[DFT (r2SCAN)] Y4CoCu3 (P4/mmm, No. 123): log moment slope with log volume = 1.04, hydrostatic bulk modulus = 73.8 GPa